Task: estimate the HSE06 with spin–orbit coupling result for rhombohedral ZrTi2Ni9 (space group R-3m, rhombohedral).
Answer: intrinsic Seebeck coefficient at 300 K with DOS scattering 52 μV/K, intrinsic Seebeck coefficient at 600 K with DOS scattering 108 μV/K and intrinsic Seebeck coefficient at 900 K with DOS scattering 113 μV/K

Task: estimate the r²SCAN with spin–orbit coupling result for electrons in Ba2CuScO4 (space group P4/mmm).
Answer: Seebeck coefficient α for a doping density of 1e+18/cm³ at 300 K -621 μV/K, Seebeck coefficient α for a doping density of 1e+19/cm³ at 300 K -423 μV/K, Seebeck coefficient α for a doping density of 1e+20/cm³ at 300 K -231 μV/K and Seebeck coefficient α for a doping density of 1e+21/cm³ at 300 K -80 μV/K

Q: What does r²SCAN+rVV10 give for rhombohedral YAuTe2 (space group R3m, rhombohedral) (T/K = 300)?
A: The phonon frequency below which 50% of the heat is carried is 19 cm⁻¹ and the phonon frequency below which 90% of the heat is carried is 45 cm⁻¹.

Task: estimate the r2SCAN result for BiInGa2S6 (space group C2/c).
Answer: Bi root mean square displacement (1D RMSD) at 298 K 0.114 Å, In root mean square displacement (1D RMSD) at 298 K 0.119 Å, Ga root mean square displacement (1D RMSD) at 298 K 0.100 Å and S root mean square displacement (1D RMSD) at 298 K 0.118 Å